DFT results

BaTi2O5 (BT2) (C2/m), at 8 GPa | PBEsol | mh* (harmonic average over directions) 2.504 m_0
Zn3HgSe4 (Cm) | PBEsol+D3(BJ) (remark: doubtful: it includes the strain energy of another functional's geometry) | formation energy from the elements -0.4 eV per atom
Cs2SiF2Br2Cl2 (Fmmm) | PBEsol | formation energy from the elements -2.1 eV per atom
FeTa2Ga2 (P4/mbm) | rSCAN | total magnetic moment per atom 0.4 μ_B/atom
C12H36Cl12O6S6Tc3 (P-1) | r2SCAN+rVV10 (remark: doubtful) | mh* (harmonic average over directions) 5.344 m_0
Ta-W compound TaW7 (C2/m) | SCAN | electronic DOS in a window of about ±0.2 eV centered on the Fermi energy 0.371 states/eV per atom
CaB2F8 (P-3m1) | r2SCAN+rVV10 | formation energy from the elements -3.4 eV per atom
V2WMoS8 (vanadium tungsten molybdenum sulfide) (Imm2) | rev-vdW-DF2 | electronic DOS in a window of about ±0.4 eV centered on the Fermi energy 0.315 states/eV per atom | spin polarisation near the Fermi level -16.74 % | largest local magnetic moment (spin contribution) 0.681 μB
Zn2Hg2S3Te (Pmmm) | SevenNet-l3i5 (machine-learned potential) | minimum optical phonon frequency ω_min at the Γ point (imaginary modes negative) -137.7 cm^-1
C16H11N3 (P-1) | HSE06+D3 | computed minimum direct band gap 2.649 eV
GaIn4PAs4 (Imm2) | HSE06 | computed VBM–CBM gap 0.6 eV
Pt6Ni5Si (Cmmm) | PET-OMat-S (machine-learned potential) | modulus of rigidity (Hill average) 70.55 GPa | Young's modulus (Voigt–Reuss–Hill average) 190.8 GPa | Poisson's ratio (Hill) 0.352 | isotropic aggregate VP 4.474 km s⁻¹ | transverse wave speed cT in a polycrystalline solid 2.136 km s⁻¹ | ΘD (elastic) 301.5 K
MnFe2Zn (P4/mmm) | TASK | computed VBM–CBM gap 0.0 eV
C2H7N3O2 (P-1), at 1 GPa | HSE06+D3(BJ) | minimum optical phonon frequency ω_min at the Γ point (imaginary modes negative) 73.24 cm^-1
CsUAuTe3 (Cmcm), +1.2% biaxial strain in the (010) plane | PBEsol | maximum distance from Au to its first-shell neighbors 2.767 Å | out-of-plane strain ε⊥ for the (010) orientation -1.235 %
InSb2Se4 (C2/m), C2/m order with 47% unlike pairs | r2SCAN+D3(BJ) | formation energy from the elements -0.3 eV per atom
Hf3Te2 (hafnium telluride) (I4/mmm), +1.5% uniaxial strain along [100] | r2SCAN+D3(BJ) | electronic DOS in a window of about ±0.2 eV centered on the Fermi energy 0.400 states/eV per atom | strain energy 1.546 meV per atom | stress along the uniaxial loading direction (positive for tension) 1.523 GPa
SnTa4C2Se (P-6m2) | r²SCAN | electronic DOS in a window of about ±0.2 eV centered on the Fermi energy 0.354 states/eV per atom
Mn2HfZr2S8 (manganese hafnium zirconium sulfide) (C2/m) | LDA (remark: doubtful) | cell volume per atom 18 Å^3/atom
NbCr2MnO8 (Cm) | r²SCAN | total magnetic moment per atom 0.7 μ_B/atom
FeInO4 (iron indium oxide) (I41md) | PBEsol | formation energy from the elements -1.2 eV per atom
SrLi6F8 (strontium lithium fluoride) (R-3) | LAK | computed minimum direct band gap 8.285 eV
AuScO2 (gold scandium oxide) (R-3m), on the lattice of AgScO2 | B3LYP | bulk modulus B0 136 GPa
La-Rh-Cd compound La2Rh3Cd (R-3m) | PET-MAD-S 1.6 (machine-learned potential) | formation energy from the elements -0.6 eV per atom